MnRh2Zn6 (space group C2/m) by r2SCAN → magnetic moment 0.00 μB per atom
Li4CrOsO6 (space group #5) by HSE06 → calculated least direct gap 2.91 eV
NbMn4Zn (space group F-43m) by r2SCAN → unscreened plasma energy of free electrons 2.43 eV, lowest plasmon 16.20 eV, plasmonic quality −ε1/ε2 at 633 nm 0.16, sunlight absorbed by an opaque piece 37 %, daylight through a 10 nm film 15 %, mean interband ε2 from 800 to 2500 nm 55
CsPaN2 (space group #166) by r2SCAN → field gradient Vzz (Cs) -27.6 ×10²¹ V/m², field gradient's asymmetry (Cs) 0.00, quadrupole coupling size (Cs) 2.29 MHz, highest NQR line (Cs) 0.491 MHz, field gradient Vzz (Pa) 85.1 ×10²¹ V/m², field gradient's asymmetry (Pa) 0.00